Calculated properties

Formula & Space group & Case & Theory & Remark & Result \\
\hline
gas-phase dissociative electron attachment e⁻ + Sc(tBu)Cl2 → Sc(tBu)Cl + Cl⁻ & - & - & CCSD(T)//ωB97X-D3(BJ) & not checked against measurements & thermodynamic threshold (T = 0 K) 1.92 eV \\
the intermediate in the aqueous oxidation of the Ge-Ge bond of Ge(OH)3-GeH3 (a cluster model of germanium) by H2O2 with NH3 & - & 3 further explicit waters, etchant at 1 mol/L, its parts already together, multistep oxidation; at this point: adduct & ωB97M-V/SMD//B3LYP-D4 & - & WBI of the Ge–Ge bond to the leaving group 0.88; IAO charge on the central Ge atom 1.33 e; leaving-germanium IAO charge 0.22 e \\
ordered Hf$_{0.5}$Zr$_{0.5}$O$_{2}$ & Pc & $\mathrm{Al_{Zr}}$-$\mathrm{Al_{Zr}}$, polar orthorhombic phase, Hf and Zr in alternate (001) planes, charge -1, spin 1/2, about C1 symmetry, nucleus: Al with 5 O at 1.86 to 2.20 Å, part of the defect, 2.74 Å from the atom with the most spin & r2SCAN on HSE06 geometries & this charge is never the stable one; the isotropic part lacks core polarization & a$_{iso}$(²⁷Al) -4.70 MHz; ²⁷Al anisotropic hyperfine constant b (A∥ = a + 2b) 0.54 MHz \\
the gas-phase reaction BMe2(SiH3) → BMe2 + SiH3 & - & - & a collision-limit estimate on r2SCAN-D4//PBE0-D3(BJ) & not checked against measurements & log₁₀ of the upper-bound high-pressure-limit rate coefficient in s⁻¹ at 200 °C -17.0; log₁₀ of the upper-bound high-pressure-limit rate coefficient in s⁻¹ at 300 °C -10.8; log₁₀ of the upper-bound high-pressure-limit rate coefficient in s⁻¹ at 400 °C -6.5 \\
bare GaAs(110) surface & - & surface As atom (bonded to 3 Ga, and to Ta of the adsorbate; 0.1 Å below the adsorbate-free surface's top heavy atom) beside intact adsorbed Ta(NMe2)5, adsorbed at an areal density of 0.74/nm² & HSE06 ΔSCF on r2SCAN+rVV10 geometries & its lab check passed, but had no case like this; its calibration, in a metal, may not carry over & As 3d5/2 binding energy (referenced to the vacuum level of the adsorbate-free surface, calibrated to one measured line) 45.45 eV \\
gaseous PtCpMe3 & - & name: (cyclopentadienyl)trimethylplatinum & ωB97M-V//ωB97X-D3(BJ) & - & cation energy change on optimisation from the neutral molecule's geometry -0.31 eV \\
elementary step AlH(CH$_{3}$)* → Al(CH$_{3}$)* + H* on D0₂₃-type ZrAl$_{3}$(110) with Al termination & - & - & optB88-vdW//rev-vdW-DF2 & this method puts whole depositions too far uphill & surface reaction energy ΔE, each adsorbate in its own cell 0.09 eV \\
hydroxylated m-HfO$_{2}$($\bar{1}$11) (2.3 terminal OH and 2.3 μ-OH per nm²) & - & band of the Hf-O stretch of OH bonded to two Hf (mixed with the bend of OH bonded to two Hf; one mode per cell) at the reacting site after the step (O)2HfCl2* + H2O → (O)2HfCl(OH)* + HCl (earlier: HfCl4 binds at O-H and loses Cl as HCl, then the grafted group loses Cl as HCl to another O-H), 1.3 nm² surface cell & r2SCAN+rVV10 & not checked against measurements; the product may have lower forms & IR intensity per cell from the dynamic dipole normal to the surface 76 km/mol \\
elementary step Ir(1,5-cyclooctadiene)(cyclopentadienyl)* + O* → Ir(cyclo[CH$_{2}$CH$_{2}$CHCHCH$_{2}$CHCHCH])(cyclopentadienyl)* + OH* over Ir(100) & - & cod: 1,5-cyclooctadiene & rev-vdW-DF2 & - & d$_{TS}$(C-H), breaking bond 1.36 angstrom; H-O bond length in the transition state (forming bond) 1.27 angstrom; absolute value of the transition-state imaginary frequency, frozen slab 1468 cm-1; total net Bader charge of the adsorbed species in the TS geometry -0.37 e; ZPE(TS) − ZPE(reactant state) -0.18 eV \\
bismuth in place of an palladium atom in amorphous Pd$_{80}$Si$_{20}$ & - & site-averaged & r²SCAN & a learned potential made the glass & net atomic charge of Bi from Bader analysis 0.60 e; QTAIM atomic volume of Bi 19.2 Å^3; Bi magmom 0 μB; minimum interatomic distance to Bi 2.72 angstrom \\
Ba-W co-doped m-Hf$_{0.5}$Zr$_{0.5}$O$_{2}$ (P21/c), 6.25 cat% Ba and 6.25 cat% W & - & stress-free, Hf$_{14}$Zr$_{14}$Ba$_{2}$W$_{2}$O$_{64}$ SQS supercell, one configuration & r2SCAN+rVV10 & not checked against measurements & bulk modulus K (VRH) 181 GPa; shear modulus G (VRH) 64 GPa \\
β-Si$_{3}$N$_{4}$(10$\bar{1}$0) slab with 3.0 HBr adsorbed per nm² of its initially bare face & - & 1.32 nm² supercell & RPBE//r2SCAN+rVV10 & a rebuilt layer, which a real surface needn't reach & vacuum level shift relative to the unmodified surface, referenced to the electrostatic potential deep in the slab -0.43 eV \\
monoclinic ZrO$_{2}$ & P2$_{1}$/c & $\mathrm{Pt_{Zr}}$, total magnetic moment 1 μB for q = -1 and 0 μB for q = -2, metastable configuration at q = -2 & HISS & one charge is never the lowest (negative U); this method missed its lab check & ε(-/2-) − E$_{v}$ 4.42 eV; E$_{c}$ − ε(-/2-) 1.72 eV \\
bulk GaP (F-43m) in which 1.56% of the gallium sites are occupied by carbon (impurity density 3.9×10²⁰ cm⁻³) & - & periodic dopants in the neutral charge state, lattice vectors of the r2SCAN-relaxed undoped host, spin-orbit effects omitted & r²SCAN & not checked against measurements & position of the L conduction-band minimum relative to E$_{c}$ before doping 0.184 eV; L-valley energy shift with respect to the CB edge due to doping 0.052 eV; CBM-referenced Gamma-valley energy of the dopant-free host 0.486 eV; change with doping in the energy of the zone-centre valley relative to the conduction band edge 0.042 eV \\
amorphous In-Zn-O with In:Zn = 1:2 & - & Zn atom (bonded to 5 O; 3.14 Å from the defect) at an O vacancy (charge 0; the missing O was bonded to 2 In and 2 Zn; nearest metals Zn at 1.5 Å, Zn at 1.6 Å, In at 2.3 Å, In at 2.6 Å and Zn at 2.9 Å) & r²SCAN & not checked against measurements; a learned potential made the glass; with the core hole its sign may differ & initial-state Zn 1s core-level binding energy shift relative to the Zn average in the defect-free film -0.27 eV; defect-induced initial-state shift in the Zn 1s binding energy of the same atom 0.04 eV \\
alpha-Al2O3 & R-3c & interstitial Mo, charge +2, spin 1, about S6 symmetry & PBEsol on HSE06 geometries & - & sum of Al atomic spin populations 0.06 electrons; sum of Mo atomic spin populations 1.46 electrons; sum of O atomic spin populations 0.49 electrons \\
amorphous In-Zn-O with In:Zn = 1:5 & - & Zn atom (bonded to 4 O; 3.85 Å from the defect) at an O vacancy holding one H (charge +1; as H on metal; the missing O was bonded to 2 In and 2 Zn; nearest metals Zn at 2.0 Å, Zn at 2.0 Å, In at 2.2 Å, In at 2.9 Å and Zn at 3.2 Å) & r²SCAN & not checked against measurements; a learned potential made the glass; without the cell's charged background, about 0.2 eV higher per unit of positive charge; with the core hole its sign may differ & initial-state Zn 1s core-level binding energy shift relative to the Zn average in the defect-free film -0.05 eV; defect-induced initial-state shift in the Zn 1s binding energy of the same atom 0.18 eV \\
solid In3(C2H6Sb)3(Me)6 (C2H6Sb has SMILES [CH3][Sb-][CH3]) & - & P21/c phase, molecular solid, 4 formula units in each primitive cell & r2SCAN+rVV10//rev-vdW-DF2 & the same calculation in rev-vdW-DF2 missed its lab check on differences between like compounds; melting and decomposition are ignored; a very soft mode may overstate the entropy and pressure & common logarithm of the equilibrium vapor pressure in Pa at 100 °C 0.5 \\
F on O's site in amorphous Ga2O3 & - & - & HSE06 & a learned potential made the glass; not checked against measurements; a lower hop is often missed; one hop doesn't show how mobile it is & σ(E$_{m}$,min) over sites, F single hop, q = +1 0.65 eV \\
thermal MoSi$_{2}$ ALD (MoCl$_{4}$ → Si$_{3}$H$_{8}$) on the Si-terminated (10$\bar{1}$1) face of hexagonal-phase MoSi$_{2}$ & - & doses: 10 Pa for 2 s then 100 Pa for 10 s, with 5 s purges & a mean-field microkinetic model on rev-vdW-DF2 (worse than guessing on published processes) & this model missed its lab check; some by-products' volatility is assumed; saturation is unsure, as dense layers rebuild the surface; self-limited growth & net areal density of Mo atoms added per cycle at 200 °C 2.4 atoms/nm²; net areal density of Si atoms added per cycle at 200 °C 4.8 atoms/nm² \\
amorphous In-Ga oxide (In:Ga = 1:2) & - & O atom (bonded to 1 In and 3 Ga; 2.77 Å from the defect) at interstitial H (charge -1; as H on metal; nearest metals Ga at 1.6 Å, In at 2.1 Å, Ga at 2.8 Å, Ga at 2.8 Å and Ga at 2.8 Å) & r²SCAN & not checked against measurements; a learned potential made the glass; usually not the lowest form at this charge; without the cell's charged background, about 0.2 eV higher per unit of positive charge; with the core hole its sign may differ & initial-state O 1s core-level binding energy shift relative to the O average in the defect-free film -0.20 eV; defect-induced initial-state shift in the O 1s binding energy of the same atom -0.20 eV \\
transition state for F diffusion into Ti(0001) & - & fluorine coverage 1.9 nm⁻², connecting the most favorable sites on the surface and at most 2.15 Å beneath it & rev-vdW-DF2 & magnetic, but relaxed without spin & lower of the two F vibrational frequencies perpendicular to the path (host atoms fixed) 246 cm-1; F local vibrational mode (LVM) frequency, higher of two normal to the migration path, host frozen 409 cm-1 \\
gas-phase reaction Co(Me-amd)2 → CoH(Me-amd) + CH3NC(CH3)NCH2 & - & Me-amd: N,N'-dimethylacetamidinate & ωB97M-V & this method missed its lab check on main-group barriers; the saddle lies below the separated products; a ground state's spin is unsure; a bond opens before this saddle, over an unknown barrier & ΔS‡(298 K, 1 bar), single step -5 J/(mol K) \\
diamond cubic Si & Fd-3m & As on Si's site next to interstitial N, net spin 0 μB at charge +2 and 1 μB at charge +1 & HSE06 & one charge is never the lowest (negative U); the pair isn't bound at some charges; other motions may carry the capture; such barriers missed their lab check, and real ones can be far lower & electron capture barrier from Marcus theory (initial charge state +2) 1.25 eV \\
vdW heterobilayer (top layer CdCl$_{2}$, bottom layer SnSe$_{2}$, 0° twist, AbC AbC stacking) & - & stacking sequence read from the bottom up, capital letters denote anions, lattice-matched by strain & rev-vdW-DF2 & not checked against measurements & VB edge position relative to E$_{vac}$ on the upper side -6.081 eV; energy of the conduction band bottom with the top-side vacuum level set to zero -5.368 eV \\
an O vacancy holding one H in amorphous In-Hf oxide (In:Hf = 5:1) & - & charge +1, with H bonded to In at 1.91 Å, In at 1.99 Å, and 2.58 Å from the nearest O & r²SCAN & a learned potential made the glass; this method's wavenumbers just missed their lab check & highest harmonic vibrational frequency of H 1399 cm-1; Q$_{B}$(H) -0.50 e \\
Nb in place of one Ti atom 4.5 Å below the Si-terminated C49-TiSi2(021) surface & - & axes a < c < b & r2SCAN+rVV10 on rescaled rev-vdW-DF2 geometries & the same calculation in rev-vdW-DF2 missed its lab check on pure metals; the real surface would probably be partly covered by its own adatoms & E$_{f}$(Nb_Ti) with respect to solid Nb and Ti 0.26 eV \\
a shorted capacitor of tetragonal (P4mm) PbTiO3 (001) on SrO-ended SrRuO3(001) and under Au(001) & - & 17 cation planes thick, ending in TiO2, cubic perovskite SrRuO3 and fcc Au strained to fit the film, abrupt single-domain model, polarized away from the top interface, reached by spontaneous reversal from the opposite polarity, planes counted from the interface that the polarization points away from & r2SCAN+rVV10 & not checked against measurements; the top electrode is strained by up to 5.7% & average cation Bader charge in cation layer 7 2.32 e; average cation Bader charge in cation layer 8 1.44 e; average cation Bader charge in cation layer 9 2.32 e; average cation Bader charge in cation layer 10 1.44 e; average cation Bader charge in cation layer 11 2.32 e; average cation Bader charge in cation layer 12 1.44 e \\
TaC (tantalum carbide) & Fm$\bar{3}$m & freestanding (110) thin film (t = 0.47 nm), thickness of 3 atomic planes & RPBE on rescaled r2SCAN geometries & not checked against measurements & excess energy with respect to bulk at 0 K 0.933 eV per atom; effective surface energy γ$_{eff}$ at 0 K (excess energy per nominal area) 3.13 J m-2 \\
AlN (aluminum nitride) & - & $\mathrm{Li_{Al}}$, charge 0, spin 1, about Cs symmetry, nucleus: N with 3 Al at 1.83 to 1.86 Å and 1 Li at 1.90 Å, 3.32 Å from the atom with the most spin, mean of 2 alike & r2SCAN on HSE06 geometries & - & ¹⁴N quadrupole coupling constant e²qQ/h -0.58 MHz; ∫(ρ↑ − ρ↓) dV over the atom's Voronoi cell 0.119 electrons \\
substitutional zirconium impurity on a host site 0.7 Å below the stepped (321) face of molybdenum & - & - & BEEF-vdW on rescaled rev-vdW-DF2 geometries & the same calculation in rev-vdW-DF2 missed its lab check on pure metals & E$_{f}$(Zr_Mo) with respect to solid Zr and Mo -0.98 eV; solute segregation energy (zero at the corresponding site 4.0 Å deep, negative where this site is more stable) -0.79 eV \\
OsAl intermetallic & Pm$\bar{3}$m & vacancy-mediated migration of Pd, Al-substitutional, in a pair with V_Al, rich limits at Δμ$_{i}$ = 0 or zero vacancy formation energy, whichever is reached first, without other compounds & RPBE on r2SCAN geometries & the same calculation in r2SCAN missed its lab check; a lower, disordered structure isn't counted; an upper bound; diffusion in real samples may be far faster & Q with thermal equilibrium vacancies (Os-rich limit) 5.34 eV; Q with thermal equilibrium vacancies (Al-rich limit) 6.07 eV \\